First-principles data

RPBE//rev-vdW-DF2 predicts that N2H4* → NH2NH* + H* on EtCp-precovered Ir(111) (1.2 EtCp/nm²) (surface cell area 1.61 nm²) (remark: the clean surface's cell may differ in width) has an ETS(covered) − ETS(clean), both relative to the gas phase of 0.33 eV.